Simulation summary

Within r²SCAN on r²SCAN+rVV10 geometries, a surface Ru atom (bonded to 9 Ru, and to C and W of the adsorbate; level with the adsorbate-free surface's top heavy atom) beside intact adsorbed W(CO)6 on clean Ru(0001) (coverage 0.99 per nm²) (remark: at best metastable, as a reacted form is lower) is found to have a ground-state partial charge on Ru from Bader analysis of -0.04 e and a q_Bader(Ru) with the core hole (hole charge included) of -0.34 e.